Computed values

Within DFT (LDA), a neutral Cu-on-As antisite defect (CuAs) in AsCsCu (C2/m) (calculated in a cell of 36 atoms) is found to have an electronic density of states near the Fermi level (within about 0.4 eV) of 0.608 states/eV per atom.
N-site Cl (ClN) (site 2 of 2) in CN$_{3}$Nb$_{8}$ (P-3m1) (on 1 of 12 sublattice sites) was studied in MACE-MPA-0 (machine-learned potential), where its substitution energy E$_{sub}$ equals 4.05 eV.